Simulation summary

Compound; Symmetry; Theory; Remark; Formation energy referenced to the P-62m phases of NaS and LiS [meV atom⁻¹]
NaLi2S3; Amm2; PBE; doubtful: it includes the strain energy of another functional's geometry; 36.57
Na2LiS3; Amm2; PET-OMat-S (machine-learned potential); doubtful: the cell and its end members may not have kept one structure; 37.70